{"formula": "monoclinic C4H10SeSn", "sg": "#14", "xc": "r²SCAN + SOC", "SOC-induced valence-band spin splitting [meV]": 0.00, "spin-splitting coefficient α_VB [eV Å]": 0.00, "conduction band spin-splitting energy [meV]": 0.00, "CB spin-splitting coefficient α [eV Å]": 0.00}
{"formula": "rhombohedral Na3PdRh3O8", "sg": "#166", "xc": "r²SCAN + SOC", "SOC-induced valence-band spin splitting [meV]": 0.00, "spin-splitting coefficient α_VB [eV Å]": 0.00, "conduction band spin-splitting energy [meV]": 0.00, "CB spin-splitting coefficient α [eV Å]": 0.00}
{"formula": "rhombohedral Ba3AgBiO6", "sg": "#167", "xc": "r²SCAN + SOC", "SOC-induced valence-band spin splitting [meV]": 0.00, "spin-splitting coefficient α_VB [eV Å]": 0.00, "conduction band spin-splitting energy [meV]": 0.00, "CB spin-splitting coefficient α [eV Å]": 0.00}
{"formula": "trigonal YInTeO6", "sg": "#149", "xc": "r²SCAN + SOC", "SOC-induced valence-band spin splitting [meV]": 9, "conduction band spin-splitting energy [meV]": 0.00}